When an O atom (in Cl3H2HfO3Zr; bonded to H and Hf; accepting an H bond from O) of the adsorbed product of the step Hf-O-H* + ZrCl4 → Hf-O-ZrCl3* + HCl (earlier: HfCl4 binds at O-H and loses Cl as HCl, then H2O replaces the grafted group's Cl with OH, releasing HCl (three times)) on OH-terminated α-cristobalite SiO2(101) bearing 4.9 single Si–OH groups per square nanometer (0.61 nm⁻² coverage) is calculated with r2SCAN ΔSCF on r2SCAN+rVV10 geometries (remark: its lab check passed, but had no case like this; the product may have lower forms), the O 1s XPS peak position on a binding-energy scale zeroed at the adsorbate-free surface's vacuum level and calibrated with one measured line is 538.19 eV, the O 1s core-level shift with respect to the substrate line is 0.22 eV, the initial-state component of the O 1s binding energy shift with respect to the substrate line is 0.28 eV and the final-state contribution to the O 1s core-level shift relative to the substrate peak is -0.06 eV.
We ran PBEsol ΔSCF on r2SCAN+rVV10 geometries on an O atom (in CH3O3S; bonded to S, and to Al of the surface; accepting an H bond from O) of the adsorbed product of the step OH* + MeSO3H → O3SMe* + H2O on hydroxylated α-Al2O3(0001) (15.3 bridging OH/nm²) (0.73 nm⁻² coverage) (remark: its lab check passed, but had no case like this; the product may have lower forms) and found that its O 1s XPS peak position on a binding-energy scale zeroed at the adsorbate-free surface's vacuum level and calibrated with one measured line is 536.57 eV and its O 1s core-level shift with respect to the substrate line is 2.23 eV.
We ran PBEsol ΔSCF on r2SCAN+rVV10 geometries on a surface O atom (bonded to H and Hf, and to Sn of the adsorbate; donating an H bond to O; level with the adsorbate-free surface's top heavy atom) beside intact adsorbed Sn(NMe2)4 on amorphous HfO2 with 6.7 OH per nm² (coverage 0.84 per nm²) (remark: its lab check passed, but had no case like this; one small patch, and a learned potential made the glass; at best metastable, as a reacted form is lower; a bond of the surface opens) and found that its O 1s XPS peak position on a binding-energy scale zeroed at the adsorbate-free surface's vacuum level and calibrated with one measured line is 535.59 eV and its O 1s core-level shift with respect to the substrate line is 1.08 eV.